{"compound": "SnTi2S3Se3", "system": "2D form", "method": "DFT (PBE)", "remark": "doubtful: the cell and its end members may not have kept one structure", "E_mix (reference: TiSSe and SnSSe sheets of the same type) [meV atom⁻¹]": 59.82}